| formula | system | theory | remark | result |
|---|---|---|---|---|
| Ta(CH$_{3}$)$_{3}$Cl$_{2}$_ads → Ta(CH$_{3}$)$_{3}$Cl_ads + Cl_ads on silicon-terminated TaSi$_{2}$(10$\bar{1}$2) | - | RPBE//rev-vdW-DF2 | the reactant is unbound in this method, so this means little | E$_{TS}$ − E$_{IS}$, with the adsorbed reactant as initial state 0.22 eV |
| decomposition of adsorbed SiN(C(CH$_{3}$)(NCH$_{3}$))(CH$_{3}$) to adsorbed Me-amd and an adsorbed silicon atom on Ru(10$\bar{1}$5) | Me-amd: N,N'-dimethylacetamidinate | RPBE//rev-vdW-DF2 | - | E$_{TS}$ − E$_{IS}$, with the adsorbed reactant as initial state 0.62 eV |
| elementary step cyclo[CCH(O)CH$_{2}$CH$_{2}$CCHCHCH]* → cyclo[C(O)CCHCHCHCCH$_{2}$CH$_{2}$]* + H* on the Rh(211) surface | - | rev-vdW-DF2 | this method missed its lab check | E$_{TS}$ − E$_{IS}$, with the adsorbed reactant as initial state 0.58 eV |
| HN(CH$_{3}$)$_{2}$_ads → N(CH$_{3}$)$_{2}$_ads + H_ads on silicon-terminated NbSi$_{2}$(10$\bar{1}$2) | - | r2SCAN+rVV10//rev-vdW-DF2 | the same calculation in rev-vdW-DF2 missed its lab check | E$_{TS}$ − E$_{IS}$, with the adsorbed reactant as initial state 0.94 eV; apparent activation energy relative to the gas-phase reactant -0.33 eV |
| Si–N bond scission in SiN* to give Si* and N* on Co/Si-terminated CoSi(100) | - | optB88-vdW//rev-vdW-DF2 | the same calculation in rev-vdW-DF2 missed its lab check; the saddle has no imaginary mode on a rigid slab | E$_{TS}$ − E$_{IS}$, with the adsorbed reactant as initial state 0.92 eV |
| reaction Al(CH3)(Cp)* → Al(Cp)* + CH3* on Al-terminated θ-CuAl2(001) | - | RPBE//rev-vdW-DF2 | a bond is so stretched that an adsorbate may be little more than its pieces; the barrier may be far too high, as the path may not begin at the reactant's lowest pose; the path may not begin at the reactant's pose | E$_{TS}$ − E$_{IS}$, with the adsorbed reactant as initial state 0.35 eV |
| SiHOH* → OH* + SiH* on Ru/Si-terminated RuSi(110) with the CsCl structure | - | rev-vdW-DF2 | this method missed its lab check | E$_{TS}$ − E$_{IS}$, with the adsorbed reactant as initial state 1.14 eV |
| bond scission of adsorbed Al(CH$_{3}$)Cl that gives Al(CH$_{3}$)* and Cl* on copper (111) | - | optB88-vdW//rev-vdW-DF2 | the same calculation in rev-vdW-DF2 missed its lab check; the saddle has no imaginary mode on a rigid slab | E$_{TS}$ − E$_{IS}$, with the adsorbed reactant as initial state 0.31 eV |